Simulation summary

Formula; Space group; Method; Result
La₂MgPd₄Sb₃; P4̄m2; r²SCAN; "average QTAIM atomic volume of La 23.4 Å^3; average QTAIM atomic volume of Mg 6.9 Å^3; average QTAIM atomic volume of Pd 23.5 Å^3; average QTAIM atomic volume of Sb 25.3 Å^3"
Sr4Pt2Ga3; C2/m; r²SCAN; "average QTAIM atomic volume of Sr 23.7 Å^3; average QTAIM atomic volume of Pt 30.5 Å^3; average QTAIM atomic volume of Ga 29.4 Å^3"